{"formula": "ZrRhAs", "sg": "Pnma", "case": "Cu substituting for Rh, 12.5% Cu", "xc": "DFT (r2SCAN)", "D(E) averaged from about 0.4 eV below to about 0.4 eV above EF [states/eV per atom]": 0.378}
{"formula": "MnPt4PdAs", "sg": "P4/mmm", "case": "neutral Pd interstitial, 28-atom cell", "xc": "r2SCAN-L", "D(E) averaged from about 0.4 eV below to about 0.4 eV above EF [states/eV per atom]": 0.404, "spin polarization around the Fermi energy [%]": 25.95, "total magnetization of the cell [μB]": 17.76, "largest atomic spin magnetic moment [μB]": 4.096}